Simulation summary

compound  case  method  remark  total-energy difference from the pristine slab per charge pair introduced at the surfaces (negative = stabilizing) [eV]
Pca2_1 HfO$_2$ (101) slab in vacuum (8 cation layers)  polar axis c, with 1 × (O²⁻ added on the positive face and O²⁻ taken off on the negative face) per 36 Å² cell  PBEsol on r2SCAN+rVV10 geometries  not checked against measurements; includes the effect of the field from its faces' net charge; the bare film is only metastable  -0.559